Relaxed structures from a DFT study of a 4-layer stack of GaS in AbbA BccB CaaC BccB stacking; sites lettered from the bottom, anions in capitals

They can include metastable forms, forms that only their symmetry keeps from distorting, and reference structures, such as a clean host or a free molecule. Many lattices were held, and may come from another functional.

A free-standing sheet (8 Ga and 8 S atoms), relaxed in r2SCAN+rVV10:
16
Lattice="3.0972 -1.7882 0 3.0972 1.7882 0 0 0 42" pbc="T T F"
S 0 0 7.045
Ga 2.065 0 8.122
Ga 2.065 0 10.559
S 0 0 11.635
S 2.065 0 14.822
Ga 4.13 0 15.897
Ga 4.13 0 18.334
S 2.065 0 19.409
S 4.13 0 22.591
Ga 0 0 23.666
Ga 0 0 26.103
S 4.13 0 27.178
S 2.065 0 30.365
Ga 4.13 0 31.441
Ga 4.13 0 33.878
S 2.065 0 34.955

A free-standing sheet (8 Ga and 8 S atoms), relaxed in rev-vdW-DF2:
16
Lattice="3.1181 -1.8002 0 3.1181 1.8002 0 0 0 43" pbc="T T F"
S 0 0 7.553
Ga 2.079 0 8.646
Ga 2.079 0 11.1
S 0 0 12.193
S 2.079 0 15.308
Ga 4.157 0 16.4
Ga 4.157 0 18.853
S 2.079 0 19.946
S 4.157 0 23.054
Ga 0 0 24.146
Ga 0 0 26.599
S 4.157 0 27.692
S 2.079 0 30.807
Ga 4.157 0 31.901
Ga 4.157 0 34.354
S 2.079 0 35.447

A free-standing sheet (8 Ga and 8 S atoms), relaxed in optB86b-vdW:
16
Lattice="3.1107 -1.796 0 3.1107 1.796 0 0 0 43" pbc="T T F"
S 0 0 7.548
Ga 2.074 0 8.644
Ga 2.074 0 11.093
S 0 0 12.188
S 2.074 0 15.304
Ga 4.148 0 16.399
Ga 4.148 0 18.848
S 2.074 0 19.944
S 4.148 0 23.057
Ga 0 0 24.152
Ga 0 0 26.601
S 4.148 0 27.696
S 2.074 0 30.811
Ga 4.148 0 31.907
Ga 4.148 0 34.356
S 2.074 0 35.452

A free-standing sheet (8 Ga and 8 S atoms), relaxed in LDA:
16
Lattice="3.059 -1.7661 0 3.059 1.7661 0 0 0 42" pbc="T T F"
S 0 0 7.324
Ga 2.039 0 8.407
Ga 2.039 0 10.817
S 0 0 11.9
S 2.039 0 14.917
Ga 4.079 0 16
Ga 4.079 0 18.41
S 2.039 0 19.494
S 4.079 0 22.506
Ga 0 0 23.59
Ga 0 0 26
S 4.079 0 27.084
S 2.039 0 30.1
Ga 4.079 0 31.183
Ga 4.079 0 33.593
S 2.039 0 34.675
